Calculated properties

Within LDA+U, trigonal Cs$_{2}$PuCl$_{6}$ (cesium plutonium chloride) (P$\bar{3}$m1) (+0.8% biaxial strain in the (11-20) plane) is found to have a magnetic moment of 0.4 μ_B/atom.
cubic MgScIrSi (magnesium scandium iridium silicide) (F$\bar{4}$3m) was studied in LDA, where its V/N equals 15 A^3/atom.
Within HSE, orthorhombic BaSbP (Cmmm) (at 4.5 GPa) (remark: doubtful) is found to have a density of states within about 0.2 eV of the Fermi energy of 0.288 states/eV per atom.
Within PET-OMAD-S (machine-learned potential), SrCa3Zn2 (P4/mmm) is found to have a V/N of 30 A^3/atom.
Within rev-vdW-DF2, CdI2-type HfS$_{2}$ is found to have a highest Γ-point phonon frequency of the simulation cell of 328.3 cm⁻¹.
Within GGA-PBEsol, hexagonal CaPdP (calcium palladium phosphide) (P6$_{3}$/mmc) is found to have a softest optical mode frequency at q = 0 (negative if unstable) of 73.91 cm⁻¹, a phonon-limited basal-plane resistivity at 300 K of 21.60 μΩ-cm, an electron-phonon coupling strength λ of 0.665 and an electron mean free path (EMFP) at 300 K of 4.411 nm.
triclinic Al$_{2}$AgCuC$_{2}$O$_{2}$Cl$_{8}$ (P1) (-0.75% uniaxial strain along [010]) was studied in DD-RSH-CAM, where its calculated E$_{g}$^dir equals 8.381 eV.
Within vdW-DF-cx, tetragonal MnFeO$_{2}$ (manganese iron oxide) (P4/mmm) is found to have a V/N of 11 A^3/atom.